First-principles data

Crystal  Symmetry  Case  Functional  Result
Rh₂Ga₂Ge  P-3m1  silicon dopant on a gallium site (SiGa), site fraction 1/12  r2SCAN  lattice parameter along the a axis 4.142 angstrom; c lattice constant 5.204 angstrom; average of the 11 shortest interatomic distances from the doping site 2.754 angstrom; ΔV/V (per-atom volumes) -0.214 %
chalcopyrite CuGaTe₂  -  aluminum dopant on a copper site (AlCu), site fraction 1/8  r2SCAN  lattice parameter along the a axis 6.108 angstrom; c lattice constant 12.07 angstrom; average of the 4 shortest interatomic distances from the doping site 2.636 angstrom; ΔV/V (per-atom volumes) 2.964 %
ordered Ge₃.₅Si₃.₅C  P1  indium dopant on a silicon site (InSi) (site 2 of 7), site fraction 1/14  r2SCAN  lattice parameter along the a axis 3.723 angstrom; unit-cell edge length b 6.543 angstrom; c lattice constant 12.48 angstrom; mean nearest-neighbor distance d_NN of the dopant site 2.232 angstrom; ΔV/V (per-atom volumes) 1.849 %
PdNiSn  -  (010) film, about 9 Å thick (on the ordered crystal's own axes)  PBEsol  lattice parameter along the a axis 3.912 angstrom; unit-cell edge length b 6.321 angstrom; mean nearest-neighbor separation 2.562 angstrom; thickness between the outermost atoms 7.724 angstrom